compound	space group	case	functional	remark	work function [eV]
monoclinic Al3Ag4	Cm	(0 1 0) face, 7.4 Å slab	vdW-DF-cx	-	4.00
YbOBr	P4/nmm	sheet, 1 layer	rVV10	-	6.92
VCr	Fd-3m	(111) surface, 16.6 Å film	r2SCAN	-	4.08
Hf4SbAs2P	P-6m2	(11-20) surface, 9.4 Å film	HSE06	-	3.98
monoclinic MoTaN	Cm	(0 1 0) face, 4.4 Å slab	PBEsol	-	3.80
rhombohedral AlAu6MgBa2	R-3m	(11-20) face, 10.3 Å slab	HSE06	-	3.87
GaIrYLa	-	(010)-oriented slab, ~10 Å thick, indexed on the ordered crystal's axes	HSE06	-	2.90
hexagonal BiInO2	P63/mmc	(10-10) face, 5.8 Å slab	r2SCAN	doubtful	3.82
orthorhombic MoW2Nb2	Fmm2	(0 1 0) face, 4.5 Å slab	HSE06	-	4.54
tetragonal Al3Ir2Mn	P4/mmm	(1 0 1) face, 11.2 Å slab	HSE06	-	4.24
rhombohedral BiAuPd4Mg2	R-3m	(11-20) face, 9.1 Å slab	r2SCAN+SOC	-	4.28
tetragonal In4Pd5Hf	P4/mmm	(1 1 0) face, 9.4 Å slab	r2SCAN+D3(BJ)-ATM+SOC	-	4.41
hexagonal AlTaTiN	P-6m2	(11-20) face, 6.0 Å slab	HSE06	-	3.51
In2PdLa	-	(001)-oriented slab, thickness of about 11 Å, with substitution of the outermost In by Sn	HSE06	-	4.30
tetragonal Pt2YMg4	P42/mnm	(0 0 1) face, 8.9 Å slab	PBEsol	-	3.88
tetragonal Cu2MoTi3	P4/mmm	(1 1 0) face, 4.4 Å slab	PBEsol	-	4.39
RuSn	Pm-3m	(110) surface, 4.5 Å film	r2SCAN+SOC	-	4.62
tetragonal SnZnPdIr	I-4m2	(1 0 0) face, 10.3 Å slab	r2SCAN	-	4.56
tetragonal AgLa3Mg2	P4/mmm	(1 1 0) face, 11.0 Å slab	r2SCAN	-	3.02
CuRu2NbTa2	-	(110)-oriented slab, ~8 Å thick	LDA	-	4.38
monoclinic Cu4BaP2	C2/m	(1 1 0) face, 3.8 Å slab	HSEsol+SOC	-	3.95
ZrCd3	Pm-3m	(111) surface, 12.5 Å film	HSE03	-	3.63
tetragonal In3Sc2	P4/m	(1 1 0) face, 10.0 Å slab	LDA	-	3.66
HfTiC2	-	(100) film, about 10 Å thick ({110} on the underlying cubic axes), with Nb for the outermost Ti	r2SCAN	-	3.76
tetragonal Rh2WMg	P4/mmm	(1 1 0) face, 4.0 Å slab	r2SCAN+SOC	-	4.50
arsenopyrite-type FeAsTe	-	(0 1 0) face, 9.1 Å slab	WC	-	4.89
cubic Cu2LiSi	Fm-3m	(1 1 0) face, 4.0 Å slab	HSE06	-	3.49
monoclinic PtVTiSe6	Cm	free-standing 2D crystal, 2L	HSE06+D3(BJ)	doubtful: the run may have ended in a false, metastable or unconverged electronic or spin state	5.72
tetragonal GaRhZr4	I422	(1 0 0) face, 6.6 Å slab	HSE12	-	3.31
orthorhombic BiAu	Fddd	(0 1 0) face, 9.1 Å slab	r2SCAN+SOC	-	4.44
BaCaPt	P4/nmm	(101) surface, 12.2 Å film	r2SCAN	-	2.93
LaYBC2	I4mm	(100) surface, 11.2 Å film	LDA	doubtful: the cells may differ in a second way, such as a distortion that only some of them made, so their differences needn't come from the stated change	3.70